Computed values

clean Pt(111) single-crystal surface, ordered monolayer of the alcohol C10H5F17O (R-OH → RO* + ½ H2, R = 1H,1H,2H,2H-perfluorodecyl) | optB88-vdW on rev-vdW-DF2 geometries (remark: this kind of calculation missed its lab check) | energetically most favorable coverage on a per-molecule basis (out of 2.5, 3 and 3.75) 3.75 molecules/nm²
α-Al2O3(0001) hydroxylated to 15.3 bridge-bonded OH per nm², ordered monolayer of the aminosilane C15H36N2Si (O-H* + R-SiMe2(NMe2) → O-SiMe2R* + HNMe2, R = 11-aminoundecyl) | optB88-vdW on rev-vdW-DF2 geometries (remark: this kind of calculation missed its lab check) | energetically most favorable coverage on a per-molecule basis (out of 2.04, 2.56 and 3.41) 2.04 molecules/nm²
adsorbate-free rutile-type SnO2(110), ordered monolayer of the amine C10H6F17N (R-NH2 → RNH2*, R = 1H,1H,2H,2H-perfluorodecyl) | r2SCAN+rVV10 on rev-vdW-DF2 geometries (remark: this kind of calculation missed its lab check; sensitive to the slab's thickness) | energetically most favorable coverage on a per-molecule basis (out of 1.86, 2.33 and 3.11) 2.33 molecules/nm²
clean MgO(100) surface, ordered monolayer of the carboxylic acid C13H26O2 (R-COOH → RCOO* + H*, R = dodecyl, H* on a surface anion) | BEEF-vdW on rev-vdW-DF2 geometries (remark: this kind of calculation missed its lab check) | energetically most favorable coverage on a per-molecule basis (out of 3.25, 3.79 and 4.55) 4.55 molecules/nm²
clean Re(0001) single-crystal surface, ordered monolayer of the phosphonic acid C8H19O3P (R-PO(OH)2 → RPO3H* + ½ H2, R = octyl) | rev-vdW-DF2 (remark: this kind of calculation missed its lab check) | energetically most favorable coverage on a per-molecule basis (out of 3.81, 4.36 and 5.08) 5.08 molecules/nm²
clean Al(111) single-crystal surface, ordered monolayer of the phosphonic acid C12H27O3P (R-PO(OH)2 → RPO3* + H2, R = dodecyl) | optB88-vdW on rev-vdW-DF2 geometries (remark: this kind of calculation missed its lab check; at one density or more, the molecules pull a cation off the surface, and may etch it) | energetically most favorable coverage on a per-molecule basis (out of 3.63, 4.15 and 4.84) 4.84 molecules/nm²
clean Cu(110) single-crystal surface, ordered monolayer of the phosphonic acid C8H19O3P (R-PO(OH)2 → RPO3H* + ½ H2, R = octyl) | optB88-vdW on rev-vdW-DF2 geometries (remark: this kind of calculation missed its lab check) | energetically most favorable coverage on a per-molecule basis (out of 3.19, 3.72 and 4.46) 4.46 molecules/nm²
bare monoclinic HfO2(001) substrate, ordered monolayer of the carboxylic acid C7H5F9O2 (R-COOH → RCOO* + H*, R = 1H,1H,2H,2H-perfluorohexyl, H* on a surface anion) | optB88-vdW on rev-vdW-DF2 geometries (remark: this kind of calculation missed its lab check; at one density or more, includes a rearrangement of the surface) | energetically most favorable coverage on a per-molecule basis (out of 1.9, 2.53 and 3.79) 1.90 molecules/nm²
clean Ir(111) single-crystal surface, ordered monolayer of the thiol C2H6S (R-SH → RS* + ½ H2, R = ethyl) | rev-vdW-DF2 (remark: this kind of calculation missed its lab check) | energetically most favorable coverage on a per-molecule basis (out of 3.93, 4.49 and 5.24) 3.93 molecules/nm²
bare monoclinic ZrO2(001) substrate, ordered monolayer of the phosphonic acid C4H11O3P (R-PO(OH)2 → RPO3H* + H*, R = butyl, H* on a surface anion) | optB88-vdW on rev-vdW-DF2 geometries (remark: this kind of calculation missed its lab check; at one density or more, protons moved, so the layer isn't quite the equation's product; at one density or more, includes a rearrangement of the surface) | packing density with the lower energy per molecule (2.48 vs. 3.73) 2.48 molecules/nm²
bare Ru(10-10), ordered monolayer of the amine C4H11N (R-NH2 → RNH2*, R = butyl) | optB88-vdW on rev-vdW-DF2 geometries (remark: this kind of calculation missed its lab check) | packing density with the lower energy per molecule (3.49 vs. 4.36) 3.49 molecules/nm²
clean AlN(10-10) surface, ordered monolayer of the thiol C11H24S (R-SH → RS* + H*, R = undecyl, H* on a surface anion) | r2SCAN+rVV10 on rev-vdW-DF2 geometries (remark: this kind of calculation missed its lab check) | energetically most favorable coverage on a per-molecule basis (out of 2.59, 3.24 and 4.32) 2.59 molecules/nm²
clean GaN(10-10) surface, ordered monolayer of the carboxylic acid C3H6O2 (R-COOH → RCOO* + H*, R = ethyl, H* on a surface anion) | r2SCAN+rVV10 on rev-vdW-DF2 geometries (remark: this kind of calculation missed its lab check) | energetically most favorable coverage on a per-molecule basis (out of 2.43, 3.04 and 4.06) 2.43 molecules/nm²
clean Ag(111) single-crystal surface, ordered monolayer of the amine C10H6F17N (R-NH2 → RNH2*, R = 1H,1H,2H,2H-perfluorodecyl) | r2SCAN+rVV10 on rev-vdW-DF2 geometries (remark: this kind of calculation missed its lab check) | energetically most favorable coverage on a per-molecule basis (out of 2.32, 2.78 and 3.47) 2.78 molecules/nm²
clean NiAl(110) surface, ordered monolayer of the thiol C11H22S (R-SH → RS* + ½ H2, R = undec-10-enyl) | r2SCAN+rVV10 on rev-vdW-DF2 geometries (remark: this kind of calculation missed its lab check) | packing density with the lower energy per molecule (3.46 vs. 4.33) 3.46 molecules/nm²
bare RuAl(110), ordered monolayer of the alcohol C12H26O (R-OH → RO* + ½ H2, R = dodecyl) | rev-vdW-DF2 (remark: this kind of calculation missed its lab check; r2SCAN+rVV10's magnetism here may be an artefact) | energetically most favorable coverage on a per-molecule basis (out of 3.19, 3.99 and 5.32) 3.99 molecules/nm²
clean TiN(100) surface, ordered monolayer of the carboxylic acid C13H23F3O2 (R-COOH → RCOO* + ½ H2, R = 12,12,12-trifluorododecyl) | rev-vdW-DF2 (remark: this kind of calculation missed its lab check) | energetically most favorable coverage on a per-molecule basis (out of 3.2, 3.74 and 4.48) 4.48 molecules/nm²
bare β-Ga2O3(010), ordered monolayer of the carboxylic acid C19H38O2 (R-COOH → RCOO* + H*, R = octadecyl, H* on a surface anion) | BEEF-vdW on rev-vdW-DF2 geometries (remark: this kind of calculation missed its lab check) | energetically most favorable coverage on a per-molecule basis (out of 1.46, 2.91 and 4.37) 1.46 molecules/nm²
clean TiC(100) surface, ordered monolayer of the carboxylic acid C7H6O2 (R-COOH → RCOO* + ½ H2, R = phenyl) | BEEF-vdW on rev-vdW-DF2 geometries (remark: this kind of calculation missed its lab check) | energetically most favorable coverage on a per-molecule basis (out of 3.06, 3.57 and 4.29) 4.29 molecules/nm²
bare tetragonal SrTiO3(001), TiO2-ended, ordered monolayer of the amine C4H11N (R-NH2 → RNH2*, R = butyl) | optB88-vdW on rev-vdW-DF2 geometries (remark: this kind of calculation missed its lab check) | packing density with the lower energy per molecule (3.3 vs. 4.95) 3.30 molecules/nm²